{"formula": "surface reaction CH₃OH(ads) → CH₂OH(ads) + H(ads) on Ru(0001) precovered with 1.9 ethylcyclopentadienyl groups per nm²", "case": "1.59 nm² of surface per periodic cell", "xc": "optB88-vdW//rev-vdW-DF2", "remark": "not checked against measurements", "reaction energy (each species adsorbed separately) [eV]": -0.11}
{"formula": "clean Mo(110) surface", "case": "reaction InMe3 → InMe2* + Me* (InMe3 = trimethylindium) at a full inhibitor layer of (dimethylamino)trimethylsilane (bound by SiMe3(NMe2) → SiC5H14N* + ½ H2; 2.0 per nm²), less one molecule per cell,, cell footprint 1.54 nm²", "xc": "optB88-vdW//r2SCAN+rVV10", "remark": "not checked against measurements; other bonds change too", "reaction energy (from the separated reactants to the adsorbed products) [eV]": -3.63}